{"compound": "CsClO3", "space_group": "R3m", "method": "r2SCAN meta-GGA", "K/G": 1.85, "P-wave velocity V_P [km/s]": 2.90, "v_t [km/s]": 1.63, "mean sound speed [km/s]": 1.81, "Debye temp. [K]": 200, "theoretical minimum κ_L [W/m-K]": 0.47}
{"compound": "La2FePt3Ge4", "space_group": "P-4m2", "method": "r2SCAN meta-GGA", "remark": "metallic, and in good metals electrons carry most of the heat", "K/G": 3.26, "P-wave velocity V_P [km/s]": 4.14, "v_t [km/s]": 1.93, "mean sound speed [km/s]": 2.18, "Debye temp. [K]": 242, "theoretical minimum κ_L [W/m-K]": 0.62}
{"compound": "AgTe2S4", "space_group": "C2/m", "method": "r2SCAN+rVV10", "K/G": 3.64, "P-wave velocity V_P [km/s]": 3.30, "v_t [km/s]": 1.48, "mean sound speed [km/s]": 1.67, "Debye temp. [K]": 168, "theoretical minimum κ_L [W/m-K]": 0.40}
{"compound": "Ba3SnP3", "space_group": "P2_1/c", "method": "r2SCAN+rVV10", "K/G": 1.85, "P-wave velocity V_P [km/s]": 3.92, "v_t [km/s]": 2.20, "mean sound speed [km/s]": 2.45, "Debye temp. [K]": 231, "theoretical minimum κ_L [W/m-K]": 0.46}
{"compound": "SrV3O7", "space_group": "Pmmn", "method": "r2SCAN+U", "K/G": 2.31, "P-wave velocity V_P [km/s]": 4.62, "v_t [km/s]": 2.42, "mean sound speed [km/s]": 2.71, "Debye temp. [K]": 338, "theoretical minimum κ_L [W/m-K]": 0.92}
{"compound": "Na3RhH6", "space_group": "Pnma", "method": "r2SCAN meta-GGA", "K/G": 1.64, "P-wave velocity V_P [km/s]": 4.63, "v_t [km/s]": 2.69, "mean sound speed [km/s]": 2.98, "Debye temp. [K]": 393, "theoretical minimum κ_L [W/m-K]": 1.1}
{"compound": "Y4Rh2IrGa", "space_group": "P4/mmm", "method": "r2SCAN meta-GGA", "remark": "metallic, and in good metals electrons carry most of the heat", "K/G": 2.98, "P-wave velocity V_P [km/s]": 4.33, "v_t [km/s]": 2.08, "mean sound speed [km/s]": 2.34, "Debye temp. [K]": 254, "theoretical minimum κ_L [W/m-K]": 0.63}
{"compound": "LiYb2Cl5", "space_group": "C2/c", "method": "r2SCAN meta-GGA", "K/G": 2.26, "P-wave velocity V_P [km/s]": 3.54, "v_t [km/s]": 1.87, "mean sound speed [km/s]": 2.09, "Debye temp. [K]": 223, "theoretical minimum κ_L [W/m-K]": 0.52}
{"compound": "Sr8As5S", "space_group": "I-4", "method": "r2SCAN+rVV10", "remark": "metallic, and in good metals electrons carry most of the heat", "K/G": 1.74, "P-wave velocity V_P [km/s]": 4.05, "v_t [km/s]": 2.31, "mean sound speed [km/s]": 2.57, "Debye temp. [K]": 248, "theoretical minimum κ_L [W/m-K]": 0.51}
{"compound": "CuPdF4", "space_group": "P2_1/c", "method": "r2SCAN meta-GGA", "K/G": 2.82, "P-wave velocity V_P [km/s]": 3.50, "v_t [km/s]": 1.72, "mean sound speed [km/s]": 1.93, "Debye temp. [K]": 244, "theoretical minimum κ_L [W/m-K]": 0.70}
{"compound": "K2TeClF5", "space_group": "P21/c", "method": "r2SCAN meta-GGA", "K/G": 2.08, "P-wave velocity V_P [km/s]": 3.17, "v_t [km/s]": 1.72, "mean sound speed [km/s]": 1.92, "Debye temp. [K]": 211, "theoretical minimum κ_L [W/m-K]": 0.50}
{"compound": "K3Eu(PO4)2", "space_group": "P21/m", "method": "r2SCAN meta-GGA", "K/G": 1.82, "P-wave velocity V_P [km/s]": 5.05, "v_t [km/s]": 2.85, "mean sound speed [km/s]": 3.17, "Debye temp. [K]": 389, "theoretical minimum κ_L [W/m-K]": 1.0}
{"compound": "Au2SbS2", "space_group": "C2/m", "method": "r2SCAN+rVV10", "K/G": 4.76, "P-wave velocity V_P [km/s]": 2.29, "v_t [km/s]": 0.93, "mean sound speed [km/s]": 1.05, "Debye temp. [K]": 108, "theoretical minimum κ_L [W/m-K]": 0.28}
{"compound": "Sr2CaSe3", "space_group": "P-3m1", "method": "r2SCAN+rVV10", "K/G": 1.50, "P-wave velocity V_P [km/s]": 4.61, "v_t [km/s]": 2.74, "mean sound speed [km/s]": 3.03, "Debye temp. [K]": 294, "theoretical minimum κ_L [W/m-K]": 0.60}
{"compound": "FeRh4Zn2Sn", "space_group": "P4/mmm", "method": "r2SCAN meta-GGA", "remark": "metallic, and in good metals electrons carry most of the heat", "K/G": 2.18, "P-wave velocity V_P [km/s]": 5.54, "v_t [km/s]": 2.95, "mean sound speed [km/s]": 3.30, "Debye temp. [K]": 407, "theoretical minimum κ_L [W/m-K]": 1.1}
{"compound": "CuAlSe2", "space_group": "P4_2/m", "method": "r2SCAN+rVV10", "K/G": 2.14, "P-wave velocity V_P [km/s]": 2.64, "v_t [km/s]": 1.41, "mean sound speed [km/s]": 1.58, "Debye temp. [K]": 161, "theoretical minimum κ_L [W/m-K]": 0.36}
{"compound": "SrAgAsO4", "space_group": "Cmcm", "method": "r2SCAN meta-GGA", "K/G": 3.39, "P-wave velocity V_P [km/s]": 4.78, "v_t [km/s]": 2.20, "mean sound speed [km/s]": 2.48, "Debye temp. [K]": 298, "theoretical minimum κ_L [W/m-K]": 0.83}
{"compound": "La4Ge2Bi", "space_group": "I-42d", "method": "r2SCAN meta-GGA", "remark": "metallic, and in good metals electrons carry most of the heat", "K/G": 1.85, "P-wave velocity V_P [km/s]": 3.48, "v_t [km/s]": 1.95, "mean sound speed [km/s]": 2.17, "Debye temp. [K]": 205, "theoretical minimum κ_L [W/m-K]": 0.41}
{"compound": "MgTi3Pd12", "space_group": "P4/mmm", "method": "r2SCAN meta-GGA", "remark": "metallic, and in good metals electrons carry most of the heat", "K/G": 2.33, "P-wave velocity V_P [km/s]": 5.26, "v_t [km/s]": 2.75, "mean sound speed [km/s]": 3.07, "Debye temp. [K]": 372, "theoretical minimum κ_L [W/m-K]": 0.99}
{"compound": "Cu2Mn(AsO4)2", "space_group": "P-1", "method": "r2SCAN+U", "K/G": 2.59, "P-wave velocity V_P [km/s]": 5.57, "v_t [km/s]": 2.81, "mean sound speed [km/s]": 3.15, "Debye temp. [K]": 409, "theoretical minimum κ_L [W/m-K]": 1.2}
{"compound": "Y4RhAl", "space_group": "F-43m", "method": "r2SCAN meta-GGA", "remark": "metallic, and in good metals electrons carry most of the heat", "K/G": 2.05, "P-wave velocity V_P [km/s]": 4.56, "v_t [km/s]": 2.48, "mean sound speed [km/s]": 2.77, "Debye temp. [K]": 279, "theoretical minimum κ_L [W/m-K]": 0.61}
{"compound": "Ag2HfIn", "space_group": "Fm-3m", "method": "r2SCAN meta-GGA", "remark": "metallic, and in good metals electrons carry most of the heat", "K/G": 4.45, "P-wave velocity V_P [km/s]": 3.74, "v_t [km/s]": 1.56, "mean sound speed [km/s]": 1.76, "Debye temp. [K]": 197, "theoretical minimum κ_L [W/m-K]": 0.54}
{"compound": "YFeCuSi2", "space_group": "I-4m2", "method": "r2SCAN meta-GGA", "remark": "metallic, and in good metals electrons carry most of the heat", "K/G": 1.53, "P-wave velocity V_P [km/s]": 6.38, "v_t [km/s]": 3.77, "mean sound speed [km/s]": 4.18, "Debye temp. [K]": 498, "theoretical minimum κ_L [W/m-K]": 1.2}
{"compound": "Ca2PtSnO6", "space_group": "P2_1/c", "method": "r2SCAN meta-GGA", "K/G": 2.26, "P-wave velocity V_P [km/s]": 6.40, "v_t [km/s]": 3.37, "mean sound speed [km/s]": 3.77, "Debye temp. [K]": 491, "theoretical minimum κ_L [W/m-K]": 1.4}
{"compound": "ordered Ba0.75Sr0.25In", "space_group": "P4/mmm", "method": "r2SCAN meta-GGA", "remark": "metallic, and in good metals electrons carry most of the heat", "K/G": 1.36, "P-wave velocity V_P [km/s]": 3.01, "v_t [km/s]": 1.83, "mean sound speed [km/s]": 2.02, "Debye temp. [K]": 179, "theoretical minimum κ_L [W/m-K]": 0.33}
{"compound": "ZrFe3Ge2", "space_group": "P6_3/mmc", "method": "r2SCAN meta-GGA", "remark": "metallic, and in good metals electrons carry most of the heat", "K/G": 2.27, "P-wave velocity V_P [km/s]": 5.27, "v_t [km/s]": 2.78, "mean sound speed [km/s]": 3.11, "Debye temp. [K]": 378, "theoretical minimum κ_L [W/m-K]": 1.0}
{"compound": "InHfTaO6", "space_group": "P-31c", "method": "r2SCAN meta-GGA", "K/G": 2.13, "P-wave velocity V_P [km/s]": 5.83, "v_t [km/s]": 3.13, "mean sound speed [km/s]": 3.50, "Debye temp. [K]": 451, "theoretical minimum κ_L [W/m-K]": 1.3}
{"compound": "ScAg2Si2", "space_group": "I4/mmm", "method": "r2SCAN meta-GGA", "remark": "metallic, and in good metals electrons carry most of the heat", "K/G": 2.52, "P-wave velocity V_P [km/s]": 5.27, "v_t [km/s]": 2.68, "mean sound speed [km/s]": 3.01, "Debye temp. [K]": 345, "theoretical minimum κ_L [W/m-K]": 0.88}
{"compound": "MgZr2Ni9", "space_group": "P4/mmm", "method": "r2SCAN meta-GGA", "remark": "metallic, and in good metals electrons carry most of the heat", "K/G": 2.01, "P-wave velocity V_P [km/s]": 5.94, "v_t [km/s]": 3.24, "mean sound speed [km/s]": 3.62, "Debye temp. [K]": 465, "theoretical minimum κ_L [W/m-K]": 1.3}
{"compound": "CaCu5", "space_group": "R32", "method": "r2SCAN meta-GGA", "remark": "metallic, and in good metals electrons carry most of the heat", "K/G": 8.27, "P-wave velocity V_P [km/s]": 3.87, "v_t [km/s]": 1.25, "mean sound speed [km/s]": 1.42, "Debye temp. [K]": 175, "theoretical minimum κ_L [W/m-K]": 0.61}
{"compound": "VPd9Zn2", "space_group": "P4/mmm", "method": "r2SCAN meta-GGA", "remark": "metallic, and in good metals electrons carry most of the heat", "K/G": 3.26, "P-wave velocity V_P [km/s]": 4.77, "v_t [km/s]": 2.22, "mean sound speed [km/s]": 2.50, "Debye temp. [K]": 306, "theoretical minimum κ_L [W/m-K]": 0.86}
{"compound": "Sr3Pd2Zn4", "space_group": "C2/m", "method": "r2SCAN meta-GGA", "remark": "metallic, and in good metals electrons carry most of the heat", "K/G": 2.74, "P-wave velocity V_P [km/s]": 3.37, "v_t [km/s]": 1.67, "mean sound speed [km/s]": 1.88, "Debye temp. [K]": 193, "theoretical minimum κ_L [W/m-K]": 0.45}